compound; case; functional; DOS near EF (about ±0.2 eV) [states/eV per atom]
B3 hafnium(III) nitride; external pressure of 5 GPa; r2SCAN meta-GGA; 0.286